ωB97M-V//ωB97X-D3(BJ) run on gas-phase BF₂(OH) fragmenting into BF(OH) and atomic fluorine (remark: not checked against measurements) finished: bond dissociation energy D_0 = 7.29 eV
scalar-relativistic MP2 run on an isolated pair of neutral Se and In atoms, lowest electronic state found, relative to the separate atoms (remark: not checked against measurements) finished: E_int at R = 0.45 Å = 3392.7 eV, E_int at R = 0.5 Å = 2430.6 eV, E_int at R = 0.6 Å = 1358.4 eV, E_int at R = 0.7 Å = 816.3 eV, E_int at R = 0.8 Å = 501.4 eV, E_int at R = 0.9 Å = 305.7 eV